DFT results

compound & symmetry & system & theory & remark & result & measured \\
\hline
ordered Mg0.5Hg0.5Se & I-42d & - & r2SCAN & - & bulk modulus 49 GPa & - \\
CaCdSeS & R3m & - & HSE06+D3 & - & magnetic moment 0.00 μB/atom & - \\
Mg2BeSiB2C2 (01-13) & P3m1 & - & r2SCAN & - & surface energy 1.67 J/m2 & - \\
Mn6Ti5Ge7O30 & P-1 & - & r²SCAN+U, with HSE06's ε∞ & - & static birefringence 3.12 & - \\
LiAgGa2Se4 & I-4 & - & r2SCAN & - & bulk modulus 47 GPa & - \\
Na2ScIn3Te6 & P-3m1 & - & r²SCAN+rVV10 & - & shear modulus 22 GPa; Young's modulus 56 GPa & - \\
HfTiSi & Fmmm & - & r2SCAN & - & formation energy -0.71 eV/atom & - \\
YVO4 & I41/amd & - & r²SCAN+U & - & bulk modulus 139 GPa & bulk modulus 138 GPa \\
PtVO4 & I41md & - & r²SCAN+U & - & magnetic moment 0.00 μB/atom & - \\
CdAlGe3Si3AsSe & R3m & - & r2SCAN & - & density 4.24 g/cm³; cohesive energy 3.68 eV/atom; states at Fermi level 0.155 per eV per atom & - \\
ordered Mg0.5Zn0.5O & I41/amd & - & r2SCAN & - & density 5.31 g/cm³; energy above competing phases 46 meV/atom; cohesive energy 4.47 eV/atom & - \\
KFeS2 & C2/m & - & r2SCAN & - & density 2.57 g/cm³; energy above competing phases 11 meV/atom; cohesive energy 3.89 eV/atom & KFeS2 (C2/c): density 2.663 g/cm³ (pore-free reference density) \\
delafossite CuRhO2 (01-12) & R-3m & - & r2SCAN & - & surface energy 1.16 J/m2 & - \\
ZnAlGeN3 & C222 & temperature: 300 & r2SCAN & - & lattice thermal conductivity along c at 300 K by the Boltzmann equation in r2SCAN 66.20 W/(m K); rise in the lattice thermal conductivity in r2SCAN at 300 K with one isotope of each element 11.0 % & - \\
alpha-Al2O3 & R-3c & temperature: 300, grain: 20 & Boltzmann equation in PET-MAD, on a structure that the potential relaxed and DFT didn't & - & mean lattice thermal conductivity at 300 K by the Boltzmann equation in a learned potential 31.32 W/(m K); lattice thermal conductivity in its best direction at 300 K by the Boltzmann equation in a learned potential 34.01 W/(m K); lattice thermal conductivity in its worst direction at 300 K by the Boltzmann equation in a learned potential 29.97 W/(m K); ratio of the best direction's lattice thermal conductivity to the worst's at 300 K by the Boltzmann equation in a learned potential 1.13; mean lattice thermal conductivity with one isotope of each element at 300 K by the Boltzmann equation in a learned potential 31.36 W/(m K); mean width of the phonons, as a share of their frequency, at 300 K by the Boltzmann equation in a learned potential 0.84 % & thermal conductivity 30 W/(m K) (sapphire (α), 300 K) \\
La3Al4O7 & I4/mmm & - & r2SCAN & - & ratio of the second-greatest to the greatest of the three principal plasma energies 1; share of sunlight that a flat surface absorbs 55 %; transmittance of daylight through a film 200 nm thick 1 %; plasmonic quality −ε1/ε2 at 555 nm 0.00; reflectance at 555 nm 29 %; contrast of the reflectance between polarisations at 555 nm 8 points & - \\
In3O3N & R-3m & temperature: 300 & r2SCAN & - & lattice thermal conductivity along c at 300 K by the Boltzmann equation in r2SCAN 20.56 W/(m K) & - \\
Be2PdO3 & P42/mmc & temperature: 300, mass of: Pd, mass: 65.4 & Boltzmann equation in r²SCAN, with Pd's mass set to 65.4 & - & share of the lattice thermal conductivity that is tunnelling between modes at 300 K by the Boltzmann equation in r2SCAN, with one element's mass changed 0.57 %; share of the heat-carrying phonons' scattering that is by four-phonon collisions at 300 K by the Boltzmann equation in r2SCAN, with one element's mass changed 3.3 %; free path beyond which half of the heat is carried at 300 K by the Boltzmann equation in r2SCAN, with one element's mass changed 60.9 nm; lattice thermal conductivity along a at 300 K by the Boltzmann equation in r2SCAN, with one element's mass changed 112.76 W/(m K); lattice thermal conductivity along b at 300 K by the Boltzmann equation in r2SCAN, with one element's mass changed 112.76 W/(m K); lattice thermal conductivity along c at 300 K by the Boltzmann equation in r2SCAN, with one element's mass changed 34.12 W/(m K) & - \\
Y2ScCS2 & P63/mmc & start: r²SCAN & G0W0 from r²SCAN & - & lifetime of electrons at 2 eV by G0W0 3.5 fs; inelastic mean free path of electrons at 2 eV by G0W0 0.7 nm; lifetime of holes at 2 eV by G0W0 7.1 fs; inelastic mean free path of holes at 2 eV by G0W0 1.4 nm; inelastic mean free path of electrons at 5 eV by G0W0 0.5 nm & - \\
GdNbO3 & Pca21 & (120) surface & r2SCAN & - & ionization potential 2.90 eV & - \\
Rb2K4O (100) & P21/m & - & r2SCAN & perhaps lowered by a distortion & surface energy 0.11 J/m2 & - \\
ordered Mg0.5Hg0.25Zn0.25Sb (100) & Pc & - & r2SCAN & - & surface energy 0.42 J/m2 & - \\
CaCuPt2O6 & Cmmm & temperature: 300 & Boltzmann equation in r²SCAN & - & mean width of the phonons, as a share of their frequency, at 300 K by the Boltzmann equation in r2SCAN 0.70 %; share of the lattice thermal conductivity that is tunnelling between modes at 300 K by the Boltzmann equation in r2SCAN 1.00 % & - \\
Mo3O7F2 & Amm2 & - & r2SCAN & - & formation energy -2.29 eV/atom & - \\
Zr3C2N & P-3m1 & spin-orbit: if heavy & r2SCAN & - & resistivity at 300 K of a square wire 8 nm wide in r2SCAN, with any correction for spin-orbit coupling 28.0 μΩ cm & - \\
CdTiO3 & Pmc21 & - & HSE06, on the structure from r²SCANh & - & electronic permittivity in HSE06 5.51 & - \\
Ni5SbTe2 & I4/mmm & - & r2SCAN & - & resistivity at 300 K of a square wire 8 nm wide in r2SCAN 26.9 μΩ cm & - \\
TiV2O3 (10-10) & P-3m1 & - & r2SCAN & - & surface energy 1.36 J/m2 & - \\
RuWN2 & P63/mmc & no spin & r²SCAN+rVV10 & - & density 13.06 g/cm³; cohesive energy 6.01 eV/atom; states at Fermi level 1.033 per eV per atom & - \\
Cu2HgO2 & C2/m & - & r²SCAN+U & - & magnetic moment 0.00 μB/atom & - \\
Mn6WO12 & R-3 & - & HSE06 & - & calculated least direct gap 2.42 eV & - \\
HfZrO (111) & Cmmm & - & r2SCAN & - & surface energy 1.93 J/m2 & - \\